formula & system & theory & remark & segregation energy from the same sort of site in bulk TiSi2 (negative if bound) (most stable site) [eV] \\
\hline
Mn on Ti sites of the (011) twin boundary in the C54 polymorph of TiSi₂ & 0.88 solute atoms per nm², with a the shortest axis and c the longest & PBEsol & not checked against measurements; the solute's site lies off the boundary plane & -0.02 \\